First-principles data

formula, space group, case, theory, remark, electron affinity [eV]
LiAgC2, P-6m2, "(11-20) surface, 7.5 Å film", optB88-vdW, -, 5.74
Al2MoO6, P42/mnm, "(001) surface, 17.1 Å film", DFT-r2SCAN, -, 4.09
AuLaO(101) surface, "P4/nmm, No. 129", 10.6 Å thick layer, AM05, -, 3.11
ordered Hf0.25Zr0.75S2, -, "Te_S center (next to 3 Zr) in a sheet, 1 in every 24 substituted", DFT-PBEsol, -, 5.34
SnPbCa2O6(010) surface, "P2_1/c, No. 14", 5.8 Å thick layer, r2SCAN+rVV10, -, 4.33
ordered In0.5Ga0.5S(100) surface, "P2_1/m, No. 11", 12.7 Å thick layer, DFT-PBEsol, -, 4.23
RhCs4O4(100) surface, "I4/m, No. 87", 8.6 Å thick layer, DFT-HSE06, not the ground state, 1.02
CoCl3 (cobalt(III) chloride), "C2/m, No. 12", "2D form, number of layers: 2", HISS, -, 4.81
ordered Ga0.4Al0.6P(100) surface, "C2, No. 5", 17.3 Å thick layer, DFT-PBEsol, -, 4.63
AuLiH2(11-20) surface, "R-3m, No. 166", 7.8 Å thick layer, rev-vdW-DF2, -, 3.97
Cu2CeLiP2, -, "(11-20) thin film, ~8 Å thick, outermost Ce replaced by Lu", DFT-HSE06, doubtful, 3.63
Pt2HfMgSb2(110) surface, "I-42d, No. 122", 6.7 Å thick layer, HISS, -, 4.28
ordered Hf0.4Zr0.6S1.4Se0.6, -, 2D form, optB86b-vdW, -, 5.26
WMo4S5Se5, Cm, "sheet, 1 layer", HSE06+D3(BJ), doubtful, 3.98
Sr5N2S2(010) surface, "C2/m, No. 12", 9.7 Å thick layer, HISS, -, 1.80
GeSbTe, "Pnna, No. 52", "2D form, 1L", HSE06+D3(BJ), -, 3.56
BiSbSeTe2, "Cm, No. 8", "2D form, 1L", r2SCAN+D4, -, 4.36
RbPS3(110) surface, "Immm, No. 71", 5.4 Å thick layer, DFT-r2SCAN, -, 3.07
B2NP(11-20) surface, "R3m, No. 160", 7.3 Å thick layer, DFT-HSE06, -, 4.38
CuAuRb2Te2(010) surface, "C2/m, No. 12", 8.1 Å thick layer, revTPSS, -, 3.01
As2O3 (arsenic(III) oxide), "C2, No. 5", "2D form, number of layers: 3", HSE12s, -, 1.82
CoLiNa2H6(110) surface, "Fm-3m, No. 225", 9.9 Å thick layer, DFT (LDA), -, 2.87
La2GeI2, R-3m, "sheet, 1 layer", r2SCAN+D3(BJ)-ATM, -, 4.41
ordered Rb0.5Li0.5Cl(100) surface, "Cmcm, No. 63", 8.2 Å thick layer, DFT-r2SCAN, -, 1.31